| Compound | Space group | Method | Formation energy referenced to the P-3m1 phases of In2S and Tl2S [meV atom⁻¹] |
|---|---|---|---|
| TlInS | P3m1 | RPA@r²SCAN | -15.40 |